Calculated properties

Task: estimate the RPBE//r²SCAN+rVV10 result for the reaction SiH3(NiPr2) → SiH3* + NiPr2* (dissociative adsorption) on monoclinic ZrO₂(-111), bare (1.33 nm² surface cell) (remark: not checked against measurements).
Answer: initial-state adsorption energy ΔE_ads (negative if energetically favourable) 1.02 eV, final-state energy referenced to the separated reactants 1.01 eV and reaction energy from infinitely separated reactants to the product, best site found 0.37 eV

Q: What does HSE06-D3(BJ)//r²SCAN+rVV10 give for the etch step (*Ge)2(*GeF)GeF + HCl(g) → (*Ge)2GeClF + *GeHF (HCl breaking the Ge-Ge dimer bond) on fluorine-passivated Ge(100)-2×1 surface with one fluorine atom on each dimer atom (1.28 nm² supercell) (remark: not checked against measurements)?
A: The binding energy of the reactant to the surface (negative if bound) is -0.29 eV and the relative energy of the product (separated reactants = 0) is -0.96 eV.

Task: estimate the r²SCAN+rVV10 result for the etch step (*Ge)2(*GeH)Si(OH) + HBr(g) → (*Ge)(*GeH)SiBr(OH) + *GeH (HBr breaking the Si-Ge back bond) on Si0.5Ge0.5(100), with OH on each dimer's Si and H on its Ge, on alternate sides of the row (at the Si that starts bonded to O at 1.66, Ge at 2.39, Ge at 2.39 and Ge at 2.46 Å, whose 2.39 Å bond breaks, 1.22 nm² cell) (remark: not checked against measurements; one random arrangement of the alloy).
Answer: binding energy of the reactant to the surface (negative if bound) -0.48 eV, relative energy of the product (separated reactants = 0) -0.26 eV and reaction energy E_rxn of product formation at the best site located, referenced to infinitely separated reactants -0.55 eV

Q: What does HSE06-D3(BJ)//r²SCAN+rVV10 give for the reaction B(CH3)3(g) → B(CH3)2* + CH3* (dissociative adsorption) at the two atoms of one dimer (bare C and bare C) on otherwise H-covered diamond(001)-2×1 (1.01 nm² cell) (remark: not checked against measurements)?
A: The binding energy before reaction (negative if bound) is -0.38 eV and the product energy referenced to the separated reactants is -2.44 eV.

Q: What does r²SCAN+rVV10 give for the reaction H2O(g) → OH* + H* (dissociative adsorption) at two atoms of one trimer (bare As and bare As) on (2×2) reconstruction of clean GaAs(111)B (surface cell area 1.66 nm²) (remark: not checked against measurements)?
A: The binding energy before reaction (negative if bound) is -0.26 eV.

Q: What does rev-vdW-DF2//r²SCAN+rVV10 give for the reaction AlMe3 → AlMe2* + Me* (dissociative adsorption) on clean Ta(110) (surface cell area 1.23 nm²) (remark: not checked against measurements)?
A: The binding energy before reaction (negative if bound) is -1.73 eV, the product energy referenced to the separated reactants is -2.40 eV and the E_rxn at the most stable site found (product vs. separated reactants) is -2.43 eV.

Q: What does RPBE//r²SCAN+rVV10 give for the ligand transfer F* + SOCl2 → Cl* + SOFCl, which hands Cl to a top Si atom (originally bonded to 3 N and 1 F) on β-Si₃N₄(0001) surface terminated with 6.0 F and 6.0 NH per nm² (surface unit cell of 1.50 nm²) (remark: not checked against measurements)?
A: The initial-state adsorption energy E_ads (negative values indicate binding) is 0.23 eV, the overall reaction energy, separated reactants to separated products is 0.71 eV, the energy of reaction from the isolated reactants to the adsorbed products, without desorption is 0.99 eV and the energy change on desorption of the gaseous product is -0.28 eV.

Task: estimate the r²SCAN+rVV10 result for the reaction Al-O-H* + Sn(NMe2)4 → Al-O-Sn(NMe2)3* + HNMe2 (next cycle's ligand exchange; following O-H* + AlMe3 → O-AlMe2* + CH4 and then O-AlMe2* + H2O → O-AlMe(OH)* + CH4 and then O-AlMe(OH)* + H2O → O-Al(OH)2* + CH4; the grafted Al is bonded to one O and one OH of the surface) on α-cristobalite SiO₂(101) surface with 4.9 single silanol groups/nm² (1.63 nm² surface cell) (remark: not checked against measurements; includes a rearrangement of the surface; the starting surface has a lower form).
Answer: initial-state adsorption energy ΔE_ads (negative if energetically favourable) -1.63 eV

Q: What does ωB97M-V//r²SCAN+rVV10 give for the ligand transfer F* + SiCl4 → Cl* + SiFCl3, which hands Cl to a top Al atom (originally bonded to 2 O and 2 F; already with 1 Cl in place of as many F) on fluorinated α-Al₂O₃(0001) with 10.2 F/nm² (surface unit cell of 1.37 nm²) (remark: not checked against measurements; the starting surface has a lower form)?
A: The initial-state adsorption energy E_ads (negative values indicate binding) is -0.40 eV, the energy of reaction from the isolated reactants to the adsorbed products, without desorption is 0.31 eV and the ΔE (separated reactants → separated products, most stable surface structure found) is 0.71 eV.

Q: What does r²SCAN+rVV10 give for the etch step CH3Cl(g) → CH3 (on 1 O) + Cl (on 3 Y) (CH3Cl breaking its C-Cl bond) on bare bixbyite Y2O3(111) (1.94 nm² cell) (remark: not checked against measurements)?
A: The binding energy of the reactant to the surface (negative if bound) is -0.92 eV and the relative energy of the product (separated reactants = 0) is -3.21 eV.

Q: What does rev-vdW-DF2//r²SCAN+rVV10 give for the reaction SiH4(g) + Cl* → SiH3* + HCl(g) (exchange with a surface group; the two bonds swap partners) at a surface Sn atom next to Ge on Ge(001)-(2×1):Cl (surface cell area 2.56 nm²) (remark: not checked against measurements)?
A: The binding energy before reaction (negative if bound) is -0.15 eV, the reaction energy ΔE, separated reactants → separated products is 0.19 eV, the energy of reaction from isolated reactants to adsorbed products, before any product desorbs is 0.12 eV and the ΔE_des of the gaseous product is 0.07 eV.

Q: What does ωB97M-V//r²SCAN+rVV10 give for the reaction Si-H* + Sb(OEt)3 → Si-Sb(OEt)2* + EtOH (ligand exchange on a hydrogen-ended surface) on H-passivated Si(100)-(2×1), each dimer atom bonded to one H (surface cell area 1.18 nm²) (remark: not checked against measurements)?
A: The binding energy before reaction (negative if bound) is -0.73 eV, the reaction energy ΔE, separated reactants → separated products is -0.34 eV and the energy of reaction from isolated reactants to adsorbed products, before any product desorbs is 0.20 eV.

Q: What does RPBE//r²SCAN+rVV10 give for the ligand transfer F* + SiCl3(CH3) → Cl* + SiFCl2(CH3), which hands Cl to a top Al atom (originally bonded to 4 F and 2 O) on AlOF in the amorphous phase (surface unit cell of 1.39 nm²) (remark: not checked against measurements; one site of one small amorphous model; the starting site has a lower form)?
A: The initial-state adsorption energy E_ads (negative values indicate binding) is 0.24 eV, the overall reaction energy, separated reactants to separated products is -0.01 eV, the energy of reaction from the isolated reactants to the adsorbed products, without desorption is 0.11 eV and the energy change on desorption of the gaseous product is -0.13 eV.

Q: What does r²SCAN+rVV10 give for the ligand transfer O* + COCl2 → O-COCl* + Cl*, which hands Cl to a top Ti atom (originally bonded to 5 O) on (110) face of rutile TiO₂ without adsorbates (surface unit cell of 1.15 nm²) (remark: not checked against measurements; sensitive to the slab's thickness)?
A: The initial-state adsorption energy E_ads (negative values indicate binding) is -0.89 eV and the energy of reaction, separated reactants to product is -2.36 eV.

Task: estimate the RPBE//r²SCAN+rVV10 result for the reaction Ga(CH3)3(g) → Ga(CH3)2* + CH3* (dissociative adsorption; Ga(CH3)2 goes to the N atom and CH3 to the Ga atom) at two top atoms that face each other across a trough (bare Ga and bare N) on bare GaN(10-10) (surface cell area 1.32 nm²) (remark: not checked against measurements).
Answer: binding energy before reaction (negative if bound) -0.15 eV and product energy referenced to the separated reactants -0.66 eV

Task: estimate the HSE06-D3(BJ)//r²SCAN+rVV10 result for the reaction OH* + H2O2 → OOH* + H2O (surface group's replacement) on hydroxylated cubic bixbyite In₂O₃(111) with 3.4 bridging OH groups per nm² (surface cell area 1.78 nm²) (remark: not checked against measurements).
Answer: binding energy before reaction (negative if bound) -1.41 eV, reaction energy ΔE, separated reactants → separated products -0.32 eV, energy of reaction from isolated reactants to adsorbed products, before any product desorbs -0.98 eV and ΔE_des of the gaseous product 0.66 eV